Simulation summary

When the Nb5TaN6 (10-10) surface (No. 189) (13.3-Å-thick slab) is calculated with r2SCAN meta-GGA, the density of states within about 0.2 eV of the Fermi level is 0.375 states/eV per atom.
We ran HSE06@PBE on the (010) surface of MgCd2S3 (Imm2) (18.4 Å film) and found that its calculated smallest direct gap is 2.829 eV.
When a sulfur-on-bromine substitution in Na2BrF (No. 123) (1 out of 8) is calculated with DFT (PBE), the net spin moment of the cell is 1 μB and the largest spin moment on one atom is 0.395 μB.
When ZrHf (No. 166) is calculated with DFT (PBE), the lattice constant a is 3.187 Å, the lattice constant c is 15.62 Å, the density is 9.784 g/cm³, the mean distance to the nearest neighbour is 3.187 Å and the shortest distance between two atoms is 3.187 Å.
We ran DFT (PBE) on the Ge-III (001) surface (H-passivated thin film, t = 3.6 Å) and found that its ionization potential is 5.76 eV.
We ran DFT-LDA on Ag3ClF2 (No. 139) and found that its calculated band gap is 0.00 eV.
When the (010) surface of GeSi2N4 (P21/m) (4.5 Å film) is calculated with MACE-MPA-0 (machine-learned potential), the surface energy is 2.26 J/m².
When Ga3Al3As2P4 (Cm) is calculated with AM05 (remark: doubtful), the mean electron mass is 0.35 electron masses.